DFT results

We ran r2SCAN on NaCl-type dysprosium monosulfide and found that its unscreened plasma energy of free electrons is 7.14 eV, its lowest plasmon is 3.09 eV, its width of clear window above plasmon is 0.00 eV, its plasmonic quality −ε1/ε2 at 633 nm is 4.9, its sunlight absorbed by an opaque piece is 18 % and its daylight through a 10 nm film is 76 %.

When orthorhombic In5ZnZr2 (#55) is calculated with r2SCAN, the mean Bader charge (Zr) is 1.16 e, the mean Bader charge (Zn) is -0.31 e and the mean Bader charge (In) is -0.40 e.

When trigonal AcLi2KAs2 (#164) is calculated with r2SCAN+rVV10, the mean Bader basin volume (K) is 22.8 Å³, the mean Bader basin volume (Li) is 4.2 Å³, the mean Bader basin volume (Ac) is 26.8 Å³ and the mean Bader basin volume (As) is 47.4 Å³.

We ran r2SCAN+rVV10 on Fr2MnS2 (Ibam) and found that its energy above hull is 0.0 meV/atom, its density is 5.62 g/cm³ and its formation energy with spin-orbit coupling is -1.308 eV/atom.

We ran r2SCAN+rVV10 on tetragonal SnCaSe2F (#129) and found that its elastic constant (C11) is 123 GPa, its elastic constant (C12) is 37.4 GPa, its elastic constant (C13) is 25.7 GPa, its elastic constant (C33) is 57.2 GPa, its elastic constant (C44) is 14.3 GPa and its elastic constant (C66) is 40.0 GPa.

When monoclinic PaCrLi2Se4 (#10) is calculated with r2SCAN, the sizes of spin moments (with spin-orbit coupling, Cr) is 3.57 μB, the sizes of spin moments (with spin-orbit coupling, Pa) is 0.83 μB and the net spin moment (with spin-orbit coupling) is 4.96 μB per formula unit.

We ran r2SCAN+rVV10 on orthorhombic Cd(NO3)(OH)·H2O (#61) and found that its mean Bader charge (Cd) is 1.40 e, its mean Bader charge (N) is 0.89 e, its mean Bader charge (H) is 0.63 e and its mean Bader charge (O) is -0.84 e.

When Ba2AlV2F11 (P32) is calculated with r2SCAN+U, the electrons per atom (filled shells, Ba 5p) is 5.9, the band centre from the valence band top (filled shells, Ba 5p) is -13.09 eV, the electrons per atom (filled shells, Al 3p) is 0.5, the band centre from the valence band top (filled shells, Al 3p) is -8.04 eV, the electrons per atom (filled shells, V 3d) is 3.4 and the band centre from the valence band top (filled shells, V 3d) is -1.02 eV.